Crystal, Space group, System, Method, Result
GaCoSc₂Ge, "C2/m, #12", [100] axis strained uniaxially by -4.5%, MACE-MPA-0 (machine-learned potential), "energy relative to the unstrained cell 13.71 meV/atom; uniaxial stress, positive in tension -5.893 GPa"
PbPt₅P, "P4/mmm, #123", (110) in-plane biaxial strain of -1.2%, PET-OMat-S (machine-learned potential), "energy relative to the unstrained cell 4.355 meV/atom; mean in-plane stress, positive in tension -3.492 GPa"